Computed values

Hf3CN2 [Immm] / PET-MAD-S 1.6 (machine-learned potential) / cell volume per atom 11.9 Å³/atom